crystal & symmetry & method & calculated band gap [eV] \\
\hline
Eu3Ir2H12 & P-3m1 & HSE06 hybrid DFT & 1.89 \\
monoclinic (NH$_4$)$_3$Ga$_2$(PO$_4$)$_3$ & C2/c & HSE06 hybrid DFT & 6.24 \\
monoclinic C$_8$H$_6$N$_6$NiZn & C2/c & HSE06 hybrid DFT & 5.20 \\
monoclinic cesium copper ruthenium fluoride CsCuRuF$_6$ & C2/c & HSE06 hybrid DFT & 2.34 \\